Computed values

BN (boron nitride) in F4̄3m, -1% axial strain in the [001] direction
functional: r2SCAN+D3(BJ)
ΔE vs. the undeformed cell: 1.401 meV/atom
σ_uniaxial (tensile > 0): -7.668 GPa

In₃Ga₂P₂Sb₃ in C2, ε_biax = +1.6% in the (010) plane
functional: MACE-MPA-0 (machine-learned potential)
ΔE vs. the undeformed cell: 2.789 meV/atom
mean in-plane stress σ∥ (positive = tensile): 0.945 GPa

Si3Se4 in Pbam, +1.6% uniaxial strain along [010]
functional: PBEsol
remark: doubtful: it relaxed to a cell whose proportions differ from the given one's by over 8%
ΔE vs. the undeformed cell: 1.399 meV/atom
σ_uniaxial (tensile > 0): 1.435 GPa

In₂Al₂NP₃ in Pmm2, +3% [010] uniaxial strain, lateral dimensions fixed
functional: PET-OMAD-S (machine-learned potential)
ΔE vs. the undeformed cell: 8.718 meV/atom
σ_uniaxial (tensile > 0): 4.523 GPa

Al5As3Sb2 in Imm2, +3% biaxial strain in the (001) plane, other dimensions held
functional: PBEsol
ΔE vs. the undeformed cell: 18.80 meV/atom
mean in-plane stress σ∥ (positive = tensile): 3.769 GPa

Hg₆ZnS₂Se₅ in R3m, [0001], [11̄00] shear strain component = +3.38%
functional: PBEsol
ΔE vs. the undeformed cell: 1.322 meV/atom
shearing stress (τ): 0.467 GPa

PdTl₂F₆ in Fm3̄m, -1.5% axial strain in the [110] direction
functional: r²SCAN
ΔE vs. the undeformed cell: 0.254 meV/atom
σ_uniaxial (tensile > 0): -0.321 GPa

RbNa₂SbO₄ in I4̄2m, ε_biax = +3% in the (001) plane
functional: MACE-MPA-0+D3(BJ) (machine-learned potential)
ΔE vs. the undeformed cell: 7.838 meV/atom
mean in-plane stress σ∥ (positive = tensile): 2.436 GPa

ScGaAlN₃ in Imm2, -0.75% axial strain in the [010] direction
functional: SCAN+rVV10
ΔE vs. the undeformed cell: 0.572 meV/atom
σ_uniaxial (tensile > 0): -2.504 GPa

tetragonal silicon disulfide, ε_biax = -0.8% in the (001) plane
functional: LDA
ΔE vs. the undeformed cell: 0.162 meV/atom
mean in-plane stress σ∥ (positive = tensile): -0.160 GPa

Nb₃MoRu₂ in Cmmm, ε_biax = -1.5% in the (001) plane
functional: PET-MAD-S 1.6 (machine-learned potential)
ΔE vs. the undeformed cell: 8.180 meV/atom
mean in-plane stress σ∥ (positive = tensile): -5.428 GPa

Hf2TiN2 in R-3m, +1.12% shear strain between [0001] and [1-100]
functional: HSE06
ΔE vs. the undeformed cell: 0.713 meV/atom
shearing stress (τ): 1.557 GPa

GaAl5P5As in Cm, +1% biaxial strain in the (001) plane
functional: PET-OMAD-S (machine-learned potential)
ΔE vs. the undeformed cell: 2.093 meV/atom
mean in-plane stress σ∥ (positive = tensile): 1.599 GPa

GaAlTeS in P3m1, ε_biax = -1.6% in the (0001) plane
functional: PET-OMAD-S+D3(BJ) (machine-learned potential)
ΔE vs. the undeformed cell: 3.954 meV/atom
mean in-plane stress σ∥ (positive = tensile): -1.732 GPa

alpha-beryllia, +2% [11̄00] uniaxial strain, lateral dimensions fixed
functional: PBEsol
ΔE vs. the undeformed cell: 3.638 meV/atom
σ_uniaxial (tensile > 0): 8.369 GPa

InNbO₄ (indium niobate) in Pnc2, ε_biax = -2.4% in the (001) plane
functional: PBEsol
ΔE vs. the undeformed cell: 12.03 meV/atom
mean in-plane stress σ∥ (positive = tensile): -6.609 GPa

NaCl-type tin monoselenide, +2.4% [110] uniaxial strain, lateral dimensions fixed
functional: HSE06
ΔE vs. the undeformed cell: 4.290 meV/atom
σ_uniaxial (tensile > 0): 2.077 GPa

Rb₂CdF₄ in I4/mmm, ε_biax = +0.8% in the (001) plane
functional: SevenNet-0 (machine-learned potential)
ΔE vs. the undeformed cell: 0.504 meV/atom
mean in-plane stress σ∥ (positive = tensile): 0.491 GPa

Ba₃SrNb₂O₉ in P3̄m1, ε_biax = -3% in the (101̄0) plane
functional: r2SCAN+D3(BJ)+SOC
ΔE vs. the undeformed cell: 16.61 meV/atom
mean in-plane stress σ∥ (positive = tensile): -5.867 GPa

Ge₅SSeTe₃ in Cm, ε_biax = +1% in the (001) plane
functional: r2SCAN+SOC
ΔE vs. the undeformed cell: 0.828 meV/atom
mean in-plane stress σ∥ (positive = tensile): 0.497 GPa

GaAlAsSb in Pmm2, ε_biax = -2.4% in the (001) plane, all other strains zero
functional: PBEsol
ΔE vs. the undeformed cell: 13.48 meV/atom
mean in-plane stress σ∥ (positive = tensile): -3.667 GPa

Mg₃ZnO₄ in P6̄m2, ε_biax = +1.5% in the (0001) plane, all other strains zero
functional: LDA
ΔE vs. the undeformed cell: 4.830 meV/atom
mean in-plane stress σ∥ (positive = tensile): 4.574 GPa

hexagonal-diamond Ge in P63/mmc, +1.5% shear strain between [0001] and [11-20]
functional: Tersoff (force field)
ΔE vs. the undeformed cell: 0.851 meV/atom
shearing stress (τ): 0.803 GPa

LaGaSe₂ in P2₁, ε_biax = +1% in the (001) plane
functional: r²SCAN
ΔE vs. the undeformed cell: 1.881 meV/atom
mean in-plane stress σ∥ (positive = tensile): 1.174 GPa